DFT results

## VNi6Sn in P4/mmm
r2SCAN results
states at the Fermi level per eV per atom of its element (V 3d): 1.19
states at the Fermi level per eV per atom of its element (Ni 3d): 0.48
states at the Fermi level per eV per atom of its element (Sn 5s): 0.010
states at the Fermi level per eV per atom of its element (Sn 5p): 0.51

## CaCuF4 in Cmc21
r2SCAN results
nearest neighbours (Cu–F): 1.89 Å
nearest neighbours (Ca–F): 2.29 Å

## Li$_{4}$TlSbO$_{6}$ in No. 5
r2SCAN results
theoretical least direct gap: 2.87 eV
theoretical band gap with spin-orbit coupling: 2.67 eV

## thallium antimony telluride in No. 166
r2SCAN+SOC results
valence spin splitting: 0.00 meV
valence spin splitting coefficient α: 0.00 eV Å
conduction spin splitting: 0.00 meV
conduction spin splitting coefficient α: 0.00 eV Å